the first intermediate on the reaction profile for Zr-O bond breaking in water with H3PO4 as the etchant (ZrO2 represented by the Zr(OH)3-OZr(OH)3 cluster) (2 further explicit waters, etchant at 1 mol/L, a path on which the metal first binds the new group; at this point: with the bond whole and a new group other than water on the metal) was studied in ωB97M-V/SMD//B3LYP-D4, where its Wiberg index of the scissile Zr–O bond to the leaving group equals 0.81, its net atomic charge of the zirconium centre from intrinsic atomic orbitals equals 1.70 e and its leaving O atom charge (IAO) equals -0.81 e. Within ωB97M-V/SMD//B3LYP-D4, INT2 for cleavage of the Zr-O bond of the ZrO2 model cluster Zr(OH)F2-OZr(OH)3 by HF plus H3O⁺ in aqueous solution (3 further explicit waters, etchant at 1 mol/L, its parts already together, a path on which the metal first binds the new group; at this point: with the bond whole and a new group other than water on the metal) is found to have a Wiberg index of the scissile Zr–O bond to the leaving group of 0.50, a net atomic charge of the zirconium centre from intrinsic atomic orbitals of 1.92 e and a leaving O atom charge (IAO) of -0.81 e. the first intermediate in the aqueous cleavage of the Zr-O bond of Zr(OH)F2-OZr(OH)3 (a cluster model of ZrO2) by HF2⁻ (3 further explicit waters, etchant at 1 mol/L, a path on which the metal first binds the new group; at this point: with the bond whole and a new group other than water on the metal) was studied in ωB97M-V/SMD//B3LYP-D4, where its Wiberg index of the scissile Zr–O bond to the leaving group equals 0.49, its net atomic charge of the zirconium centre from intrinsic atomic orbitals equals 1.84 e and its leaving O atom charge (IAO) equals -0.82 e.